Computed values

Compound, Functional, Remark, Nearest-neighbour Nb–S distance in charge state -1 [angstrom], "Bader (QTAIM) charge of the Nb atom, q = -1 [e]"
Nb on W's site beside a vacancy of S in free-standing monolayer 2H-WS2, hybrid DFT (HSE06), "such sites, shapes and spins missed their lab check", 2.43, 1.57